Simulation summary

| Crystal | Space group | Case | Theory | Result |
|---|---|---|---|---|
| In₄SbAs₃ | P3m1 | (0001) in-plane biaxial strain of +1.6% | GFN1-xTB (tight binding) | strain energy per atom 3.819 meV atom⁻¹; average of the two in-plane principal stresses (tension taken as positive) 1.264 GPa |
| InPS₄ | I4̄ | +2% biaxial strain parallel to (001), zero out-of-plane strain | LDA | strain energy per atom 2.139 meV atom⁻¹; average of the two in-plane principal stresses (tension taken as positive) 0.961 GPa |
| HgCdSeTe | P3m1 | uniaxial strain ε = -1.5% along [0001] | PBEsol | strain energy per atom 1.298 meV atom⁻¹; uniaxial stress (tension positive) -0.837 GPa |
| YSc5N6 | Pmmm | -0.8% biaxial strain in the (001) plane | PBEsol | strain energy per atom 2.337 meV atom⁻¹; average of the two in-plane principal stresses (tension taken as positive) -3.792 GPa |